Task: estimate the ωB97M-V/SMD//B3LYP-D4 with no outer waters result for the aqueous conversion of [Hf(C2H4NO2)(OH)3(H2O)2] (distorted pentagonal bipyramidal, singlet, ligand bound by 1 O on N and 1 carbonyl O, protonated at amide N) to [Hf(C2H4NO2)(OH)3(H2O)] (octahedral, singlet, ligand bound by 1 O on N and 1 carbonyl O, protonated at amide N) (balanced by liquid water; ligand, in any protonation state: acetohydroxamate) (remark: not checked against measurements).
Answer: Gibbs energy change under standard-state conditions at 25 °C -20.2 kJ mol⁻¹

Q: What does r²SCAN-D4/SMD//B3LYP-D4 with no outer waters give for the aqueous conversion of [In(C6H5O)(H2O)5]²⁺ (octahedral, singlet, ligand bound by 1 phenolic O) to [In(C6H5O)(H2O)6]²⁺ (pentagonal bipyramidal, singlet, ligand bound by 1 phenolic O) (balanced by liquid water; ligand, in any protonation state: phenolate) (remark: not checked against measurements)?
A: The Gibbs energy change under standard-state conditions at 25 °C is 15.8 kJ mol⁻¹.